Simulation summary

PBEsol predicts that RhCo [P3m1] (-2.4% biaxial strain in the (0001) plane) has a N(E) within ~0.2 eV of EF of 1.190 states/eV per atom, a mean Fermi speed of 3.200 10⁵ m/s, a spin polarization near EF of -9.95 %, a maximum site-projected spin moment of 1.612 μB, a total energy per atom referenced to zero strain of 26.90 meV atom⁻¹ and an average in-plane stress (tensile positive) of -15.56 GPa.
PBE gives Ag3CuIn4 [Pmm2] (+0.75% biaxial strain in the (001) plane) an average volume per atom of 21.4 Å3/atom.